Simulation summary

MACE-MPA-0+D3(BJ) (machine-learned potential) run on Y2Si2O7 (yttrium disilicate) (P21/m, No. 11), Cd_{Y}, 1 of 8 replaced finished: substitutional energy = 7.60 eV
DFT-r2SCAN run on Pd2CaP2 (P2/m, No. 10), P_{Pd}⁰ (site 2 of 2), 30-atom simulation cell finished: electronic density of states near the Fermi level (within about 0.4 eV) = 0.328 states/eV per atom
DFT-PBEsol run on Au2Ca4Ge (R-3m, No. 166) finished: C33 = 69.65 GPa, C44 = 26.35 GPa, Poisson's ratio ν_H in the Hill approximation = 0.268, longitudinal wave velocity of the polycrystalline aggregate = 3.595 km/s, S-wave velocity of the polycrystalline material = 2.024 km/s, Debye temperature from elastic wave velocities = 226.8 K
DFT-r2SCAN run on InRbSeS (P2/m, No. 10) (remark: doubtful) finished: hole conductivity effective mass (directional harmonic mean) = 0.738 m₀
WC run on Pd3Sc2Mg (P-3m1, No. 164), (10-10) face, 7.9 Å slab finished: electronic density of states near the Fermi level (within about 0.2 eV) = 0.714 states/eV per atom
DFT-r2SCAN run on gamma-lead tetragermanate, Vac_{O}⁰ (site 2 of 5), vs. pure elements, 28 atoms/cell finished: defect formation energy = 3.93 eV
BEEF-vdW run on PtMn3 (Pm-3m, No. 221), (311) face, 6.5 Å slab (remark: doubtful: it includes the strain energy of another functional's geometry) finished: surface energy per unit area = 1.74 J/m²
DFT-r2SCAN run on AlGa2P2Sb (Cm, No. 8), (010) face, 6.0 Å slab finished: electron affinity = 4.92 eV
DFT-PBEsol run on Co2Pt2Cu (Imm2) finished: cell volume per atom = 12.7 A^3/atom
PBEsol+DMFT run on Cu2Ag2Co (Fmmm, No. 69) finished: largest local d moment surviving at long times in the paramagnet = 1.370 μ_B, instantaneous d-shell moment (maximum over sites) = 1.739 μ_B, mass enhancement factor = 5.069
HSE06+D3(BJ) run on Zr2WMoS8 (Pm), neutral S vacancy (site 2 of 8), 24-atom cell finished: electronic density of states near the Fermi level (within about 0.4 eV) = 0.269 states/eV per atom
DFT-HSE06 run on Au3In2Sn (P21/m), (010) surface, 7.7 Å film (remark: doubtful: it includes the strain energy of another functional's geometry) finished: surface energy per unit area = 0.58 J/m²
DFT-HSE06 run on Bi2PbPo4 (R-3m, No. 166) (remark: doubtful: it includes the strain energy of another functional's geometry) finished: formation enthalpy = -0.22 eV per atom
DFT-PBEsol run on CuIrBa2S5O (Cm, No. 8) finished: density = 5.936 g/cm^3, average distance from each atom to its closest neighbor = 2.214 Å, lattice parameter a = 7.743 Å, cell parameter along the b axis = 10.39 Å, length of lattice vector c = 6.041 Å, lattice parameter β (conventional cell) = 125.5 °
DFT-r2SCAN run on tetragonal cesium perrhenate (I41/amd, No. 141), (001) face, 14.7 Å slab finished: theoretical min. direct gap = 4.520 eV
DFT-PBEsol run on PdTi2Ge2 (P4/mbm, No. 127) finished: formation enthalpy = -0.69 eV per atom